DFT-r2SCAN run on Ni1 Si1 (Pnma), isostructural with MnP, axes chosen so that b < a < c, pulled parallel to [001], only the axial stress nonzero finished: ε_trans (⊥ load, ⊥ [100]) at ε_axial = +1% = -0.8 %, ε_trans (⊥ load, ⊥ [100]) at ε_axial = +2.5% = -2.0 %, ε_trans (⊥ load, ⊥ [100]) at ε_axial = +5% = -3.8 %, ε_trans (⊥ load, ⊥ [100]) at ε_axial = +7.5% = -7.0 %, ε_trans (⊥ load, ⊥ [100]) at ε_axial = +10% = -8.9 %, ε_trans (⊥ load, ⊥ [100]) at ε_axial = +12.5% = -9.7 %
DFT-r2SCAN run on Co1 Si2 (Fm3̄m), cubic fluorite, compressed along [111] with the remaining strain components free to relax (remark: past the first instability in r2SCAN) finished: lateral strain in the [11̄0] direction at 19.3% axial compression = 6.2 %, lateral strain in the [11̄0] direction at 19.7% axial compression = 6.5 %, lateral strain in the [11̄0] direction at 20% axial compression = 6.8 %, lateral strain in the [11̄0] direction at 20.5% axial compression = 7.1 %, lateral strain in the [11̄0] direction at 21% axial compression = 7.5 %, lateral strain in the [11̄0] direction at 22% axial compression = 9.3 %